When ZrZnIn₂N₄ (Pm) is calculated with r2SCAN, the mean distance from the Zr site to its 4 nearest neighbours is 2.088 Å.